Q: What does LDA on r2SCAN+rVV10 geometries give for a shorted capacitor of polar (Pca21) HfO2 (001) between Ti-ended TiN(111) electrodes (8 cation planes thick, rock-salt TiN strained to fit the film, abrupt single-domain model, polarization counted from cubic fluorite, with 1/2 F added for each outermost cation at its top interface) (remark: not checked against measurements; such voltages were far off in lab checks, mostly with the wrong sign)?
A: The built-in voltage Vbi (top minus bottom electron barrier, D = 0) is -0.09 V.

Q: What does TASK on r2SCAN+rVV10 geometries give for a shorted capacitor of wurtzite Al0.67Sc0.33N (0001) on Pt(111) and under Nb-ended NbN(111) (8 cation planes thick, ordered alloy with zigzag chains of the rarer cation, fcc Pt and rock-salt NbN strained to fit the film, abrupt single-domain model) (remark: not checked against measurements; the top electrode is strained by up to 5.0%; a band edge is near the Fermi level in r2SCAN+rVV10, so carriers may spill into the film; such voltages were far off in lab checks, mostly with the wrong sign)?
A: The built-in voltage Vbi (top minus bottom electron barrier, D = 0) is -1.40 V.

Task: estimate the LDA on r2SCAN+rVV10 geometries result for a short-circuited TiN(111)/ZrO2(001)/TiN(111) capacitor with a polar Pca2_1 film and Ti-terminated electrodes (8 cation planes thick, rock-salt TiN strained to fit the film, abrupt single-domain model, polarization counted from cubic fluorite, with 1/2 O added for each outermost cation at its top interface) (remark: not checked against measurements; a band edge is near the Fermi level in r2SCAN+rVV10, so carriers may spill into the film; electrons in the film probably pin an interface's barrier; such voltages were far off in lab checks, mostly with the wrong sign).
Answer: built-in voltage Vbi (top minus bottom electron barrier, D = 0) -0.12 V

Q: What does TASK on r2SCAN+rVV10 geometries give for the Ru/o-ZrO2/Ru stack in short circuit ((111)-oriented Pca2_1 film, (0001)-oriented metal) (6 cation planes thick, hcp Ru strained to fit the film, abrupt single-domain model, polarization counted from cubic fluorite, with 1/2 H added for each outermost cation at its top interface) (remark: not checked against measurements; such voltages were far off in lab checks, mostly with the wrong sign)?
A: The built-in voltage Vbi (top minus bottom electron barrier, D = 0) is 0.00 V.

Task: estimate the r2SCAN+rVV10 result for the Ru/o-Hf0.5Zr0.5O2/Ru stack in short circuit ((111)-oriented Pca2_1 film, (0001)-oriented metal) (6 cation planes thick, ordered alloy, hcp Ru strained to fit the film, abrupt single-domain model, polarization counted from cubic fluorite, with Al in place of the metal of the electrode's first plane at its top interface) (remark: not checked against measurements; such voltages were far off in lab checks, mostly with the wrong sign).
Answer: built-in voltage Vbi (top minus bottom electron barrier, D = 0) -0.52 V

Task: estimate the RPBE on r2SCAN+rVV10 geometries result for a shorted capacitor of polar (Pca21) Hf0.5Zr0.5O2 (001) between Mo(110) electrodes (8 cation planes thick, ordered alloy, bcc Mo strained to fit the film, abrupt single-domain model, polarization counted from cubic fluorite, with Ru in place of the metal of the electrode's first plane at its top interface) (remark: not checked against measurements; an electrode reconstructed; such voltages were far off in lab checks, mostly with the wrong sign).
Answer: built-in voltage Vbi (top minus bottom electron barrier, D = 0) 0.56 V

Task: estimate the r2SCAN+rVV10 result for a shorted capacitor of wurtzite Al0.67Sc0.33N (0001) on Mo(110) and under W(110) (8 cation planes thick, ordered alloy with zigzag chains of the rarer cation, bcc Mo and bcc W strained to fit the film, abrupt single-domain model) (remark: not checked against measurements; such voltages were far off in lab checks, mostly with the wrong sign).
Answer: built-in voltage Vbi (top minus bottom electron barrier, D = 0) -0.02 V

Task: estimate the r2SCAN+rVV10 result for a shorted capacitor of wurtzite Al0.67Sc0.33N (0001) between Ti-ended TiN(111) electrodes (8 cation planes thick, ordered alloy with zigzag chains of the rarer cation, rock-salt TiN strained to fit the film, abrupt single-domain model, with Ta in place of the metal of the electrode's first plane at its top interface) (remark: not checked against measurements; the electrode is strained by up to 5.6%; an electrode reconstructed; such voltages were far off in lab checks, mostly with the wrong sign).
Answer: built-in voltage Vbi (top minus bottom electron barrier, D = 0) -0.06 V